With SCAN, we obtain for Ga2HfMoO8 [Cm, No. 8] a reciprocal of the direction-averaged inverse hole effective mass of 3.888 m₀.

With r2SCAN meta-GGA, we obtain for ordered Sc1.5In1.5YN4 [Pm, No. 6] (remark: doubtful) a reciprocal of the direction-averaged inverse hole effective mass of 0.548 m₀.

With DFT-LDA, we obtain for a nanosheet of 3R-MoS2 (3 layers thick) a reciprocal of the direction-averaged inverse hole effective mass of 0.811 m₀.

With GGA-PBEsol, we obtain for CuMg2GaS4 [I-42m, No. 121] a reciprocal of the direction-averaged inverse hole effective mass of 0.783 m₀ and a highest zone-center phonon frequency of the computed cell of 372.9 1/cm.